RS-DDH run on Mo2WSTe3Se2 (space group Cm, #8), -1.5% equibiaxial strain in (001) finished: calculated band gap = 1.45 eV
PET-OMat-S (machine-learned potential) run on NiTe2 (space group Pnnm, #58) (remark: without LO-TO splitting) finished: highest zone-center phonon = 192 cm-1
DFT (r2SCAN) run on Sc2GaAl3P6 (space group P31m) finished: density = 2.641 g/cm³, mean distance to the nearest neighbour = 2.395 Å, lattice constant a = 6.912 Å, lattice constant c = 6.481 Å, mean distance from Sc to its 4 nearest neighbours = 2.539 Å
HSEsol run on Cu2Mo (space group I4/mmm, #139) finished: calculated band gap = 0.00 eV
DFT (PBEsol) run on ZnBeGeTe4 (space group I-4, #82) finished: bulk modulus = 39 GPa
DFT (PBEsol) run on PtHfSi (space group Pnma, #62) (remark: without LO-TO splitting) finished: highest zone-center phonon = 400 cm-1
DFT (r2SCAN) run on KGaS3 (space group Cmc21) finished: formation energy = -0.50 eV/atom
DFT (r2SCAN) run on Zn2HgMg2Se5 (space group R3m, #160), ε_[11-20] = +3%, uniaxial finished: lowest optical phonon at the zone centre (negative if imaginary) = 20.46 cm⁻¹
DFT (PBEsol) run on LaKS2 (space group R-3m, #166), ε_[1-100] = +1.5%, uniaxial finished: lowest optical phonon at the zone centre (negative if imaginary) = 92.88 cm⁻¹, mean electronic relative permittivity = 4.849, long-wavelength refractive index (mean over directions) = 2.202
DFT (PBEsol) run on ZnMgCd4Se5Te (space group Cm, #8), -1% equibiaxial strain in (001) finished: calculated smallest direct gap = 0.634 eV
DFT (r2SCAN) run on Hf3MgN (space group Pm-3m, #221) finished: bulk modulus = 148 GPa
DD-PBE0+SOC run on AlGa3TiO8 (space group Cm), at 15 GPa finished: calculated smallest direct gap = 5.359 eV
MACE-MPA-0 (machine-learned potential) run on Ta2BaK2O7 (space group I4/mmm, #139) finished: volume = 15.3 Å³/atom
DFT (PBEsol) run on PdTa3 (space group Pm-3n, #223) finished: density of states within about 0.2 eV of the Fermi level = 1.068 states/eV per atom, shear modulus (Hill average) = 92.80 GPa, Young's modulus (Hill average) = 244.6 GPa, elastic constant C11 = 428.9 GPa, elastic constant C12 = 121.0 GPa, elastic constant C44 = 65.30 GPa
DFT (PBEsol) run on RhGaS (space group Pmn21) finished: calculated band gap = 0.29 eV
PBEsol+U run on ZnCrF6 (space group R-3), +2.4% uniaxial strain along [0001] finished: magnetic moment = 0.25 μB/atom